Simulation summary

| crystal | system | theory | remark | result |
|---|---|---|---|---|
| a-HfO2 with a surface OH coverage of 6.7 per nm² | reaction [C7H5O2]* + HfCl4 → Cl* + [C7H5O2]HfCl3* at a full inhibitor layer of benzoic acid (bound by PhCOOH + OH* → C7H5O2* + H2O; 5.0 per nm²), supercell area of 1.19 nm² | ωB97M-V//r2SCAN+rVV10 | not checked against measurements; from a constrained structure, not a true saddle; one patch of a glass that a learned potential made | ΔE_TS (vs. separated reactants) 2.77 eV; activation barrier from the adsorbed state 3.26 eV |
| TiN(111), with a full layer of F in the places of the next N | reaction MoOCl4 → MoCl4* + O* (in which further bonds part too), 0.93 nm² cell | rev-vdW-DF2//r2SCAN+rVV10 | not checked against measurements; other bonds change too; the path was followed in a higher electronic state | ΔE, separated reactants → adsorbed products, annealed surface -1.72 eV |
| a-SiO2 with a surface OH coverage of 4.1 per nm² | tricarbonyl(trimethylenemethane)ruthenium adsorbed on a full inhibitor layer of (dimethylamino)dimethyl(3,3,3-trifluoropropyl)silane (bound by SiMe2(C2H4CF3)(NMe2) + H* → SiC5H10F3* + C2H7N; 2.1 per nm²), less one molecule per cell,, supercell area of 1.45 nm² | ωB97M-V//r2SCAN+rVV10 | not checked against measurements; one patch of a glass that a learned potential made; the slab has a lower form | non-dissociative adsorption energy (negative if bound) -0.75 eV |
| W (110), bare | reaction Hf(NMe2)4 → C8H23HfN4* + H* (by C-H scission; Hf(NMe2)4 = tetrakis(dimethylamido)hafnium) at a full inhibitor layer of benzoic acid (bound by PhCOOH → C7H5O2* + ½ H2; 2.0 per nm²), less one molecule per cell,, cell footprint 1.48 nm², gas pressure set to 10 Pa | transition-state theory on rev-vdW-DF2//r2SCAN+rVV10 | not checked against measurements; with estimated vibrations | E_a(from adsorbed state, 250 °C) in the Arrhenius rate law 0.27 eV; lg(k/s⁻¹) for the reaction starting from the adsorbed state, 250 °C 10.5; log10(k_rev/s⁻¹) at 250 °C 8.5; log10 of the reaction probability per impingement at T = 250 °C 0.0 |
| Ru (0001), bare | tris(acetylacetonato)ruthenium adsorbed on a full inhibitor layer of butanethiol (bound by BuSH → C4H9S* + ½ H2; 5.7 per nm²), less one molecule per cell,, supercell area of 1.57 nm² | transition-state theory on optB88-vdW//r2SCAN+rVV10 | not checked against measurements; with estimated vibrations | Arrhenius activation energy E_a,des for desorption of the intact molecule, T = 250 °C 1.22 eV; log10 of the rate coefficient for molecular desorption in s⁻¹ at 150 °C 5.0; log10 of the rate coefficient for molecular desorption in s⁻¹ at 250 °C 7.8; log10 of the rate coefficient for molecular desorption in s⁻¹ at 350 °C 9.7 |